| crystal | symmetry | case | theory | remark | result |
|---|---|---|---|---|---|
| FrCdCl3 | P63/mmc | Se substituting for Cl, 1 in 18 | GGA-PBEsol | - | net magnetic moment of the simulation cell (spin only) 0.999 μ_B; highest spin magnetic moment among all atomic sites 0.496 μ_B |
| palmierite-type Ba3Nb2O8 | - | Y-for-Nb substitution, 1 out of 4 | DSH | - | net magnetic moment of the simulation cell (spin only) 2 μ_B; highest spin magnetic moment among all atomic sites 0.638 μ_B |
| Mg2AgF5 | Cmcm | O substituting for F (site 3 of 3), 1 in 30 | GGA-PBEsol | - | net magnetic moment of the simulation cell (spin only) 1 μ_B; highest spin magnetic moment among all atomic sites 0.278 μ_B |
| K4Ag2SbBi | Amm2 | neutral Sb vacancy, 32-atom cell | r²SCAN | doubtful: the moment doesn't fit the electron count, so bands are partly filled on this k-mesh | net magnetic moment of the simulation cell (spin only) 0.500 μ_B; highest spin magnetic moment among all atomic sites 0.019 μ_B |
| rhombohedral RhBO3 | R-3c, rhombohedral | Ru-for-Rh substitution, 1 out of 8 | GGA-PBEsol | - | net magnetic moment of the simulation cell (spin only) 1 μ_B; highest spin magnetic moment among all atomic sites 0.545 μ_B |
| rhombohedral GaAl6P4As3 | R3m, rhombohedral | neutral H at an interstitial site, cell size N_atoms = 42 | GGA-PBEsol | doubtful | net magnetic moment of the simulation cell (spin only) 0.124 μ_B; highest spin magnetic moment among all atomic sites 0.010 μ_B |
| triclinic CaCuW2O8 (calcium copper tungsten oxide) | P-1, triclinic | neutral H at an interstitial site, cell size N_atoms = 36 | r2SCAN+D3(BJ)-ATM | - | net magnetic moment of the simulation cell (spin only) 2 μ_B; highest spin magnetic moment among all atomic sites 0.598 μ_B |
| KReBr6 | R-3 | Mn substituting for Re, 1 in 4 | SCAN+rVV10 | doubtful | net magnetic moment of the simulation cell (spin only) 8.01 μ_B; highest spin magnetic moment among all atomic sites 3.202 μ_B |
| orthorhombic Rb3Li2I5 (rubidium lithium iodide) | Immm, orthorhombic | Se-for-I substitution (4-fold site), 1 out of 25 | r²SCAN | - | net magnetic moment of the simulation cell (spin only) 1 μ_B; highest spin magnetic moment among all atomic sites 0.487 μ_B |
| wurtzite-stannite Cu2HgSiS4 | - | Re-for-Hg substitution, 1 out of 4 | r²SCAN | - | net magnetic moment of the simulation cell (spin only) 1 μ_B; highest spin magnetic moment among all atomic sites 0.384 μ_B |
| Ga4PAsSb2 | Amm2 | neutral P interstitial, 32-atom cell | GGA-PBEsol | doubtful: the moment doesn't fit the electron count, so bands are partly filled on this k-mesh | net magnetic moment of the simulation cell (spin only) 0.770 μ_B; highest spin magnetic moment among all atomic sites 0.140 μ_B |
| orthorhombic Sr2MnCu3Ge4 (strontium manganese copper germanide) | C222, orthorhombic | Ta-for-Sr substitution, 1 out of 6 | GGA-PBEsol | doubtful | net magnetic moment of the simulation cell (spin only) 8.627 μ_B |
| orthorhombic Ba4AgAuO6 (barium silver gold oxide) | Cmcm, orthorhombic | P-for-O substitution (site 3 of 3), 1 out of 12 | vdW-DF-cx | doubtful | net magnetic moment of the simulation cell (spin only) 0.500 μ_B; highest spin magnetic moment among all atomic sites 0.318 μ_B |
| rhombohedral In6ReO12 (indium rhenium oxide) | R-3, rhombohedral | neutral O interstitial, cell size N_atoms = 38 | r2SCAN+rVV10 | - | net magnetic moment of the simulation cell (spin only) 0.000 μ_B; highest spin magnetic moment among all atomic sites 0.000 μ_B |
| cubic KTaO3 (KTO) | Pm-3m, cubic | Li-for-Ta substitution, 1 out of 8 | LAK | - | net magnetic moment of the simulation cell (spin only) 4 μ_B; highest spin magnetic moment among all atomic sites 0.425 μ_B |
| rhombohedral MgZn3SeTe3 | R3m, rhombohedral | As-for-Se substitution, 1 out of 4 | MGGAC | doubtful: the moment doesn't fit the electron count, so bands are partly filled on this k-mesh | net magnetic moment of the simulation cell (spin only) 0.601 μ_B; highest spin magnetic moment among all atomic sites 0.086 μ_B |
| tetragonal Ag2GaBO4 | I-4, tetragonal | Cd-for-Ga substitution, 1 out of 5 | SCAN+rVV10 | - | net magnetic moment of the simulation cell (spin only) 1 μ_B; highest spin magnetic moment among all atomic sites 0.086 μ_B |
| MgBiO3 | R3 | Pb substituting for Bi (site 1 of 2), 25% Pb | SCAN+rVV10 | - | net magnetic moment of the simulation cell (spin only) 0.999 μ_B; highest spin magnetic moment among all atomic sites 0.176 μ_B |
| ilmenite-type zinc metasilicate | R-3, rhombohedral | Ru-for-Si substitution, 1 out of 8 | MVS | - | net magnetic moment of the simulation cell (spin only) 2.01 μ_B; highest spin magnetic moment among all atomic sites 1.561 μ_B |
| tetragonal Ga2Se2Te | I41md, tetragonal | Ge-for-Ga substitution, 1 out of 16 | r²SCAN | - | net magnetic moment of the simulation cell (spin only) 1 μ_B; highest spin magnetic moment among all atomic sites 0.209 μ_B |
| hexagonal Mo2STe3 | P-6m2, hexagonal | neutral S-on-Mo antisite (site 2 of 3), cell size N_atoms = 36 | HSE | doubtful | net magnetic moment of the simulation cell (spin only) 0.500 μ_B; highest spin magnetic moment among all atomic sites 0.270 μ_B |
| orthorhombic MgTe (magnesium telluride) | Imm2, orthorhombic | As-for-Te substitution, biaxial ε_∥ = +0.5% on (110), doping level 1/16 | HSE | doubtful | net magnetic moment of the simulation cell (spin only) 1 μ_B |
| tetragonal Cs2OsCl5Br | I4mm, tetragonal | I-for-Br substitution, 1 out of 4 | HSE | - | net magnetic moment of the simulation cell (spin only) 8 μ_B; highest spin magnetic moment among all atomic sites 1.630 μ_B |
| rhombohedral Sr3V2O8 (strontium orthovanadate) | R-3m, rhombohedral | Al-for-vanadium substitution, Al doping level: 25% | HSE | - | net magnetic moment of the simulation cell (spin only) 2 μ_B |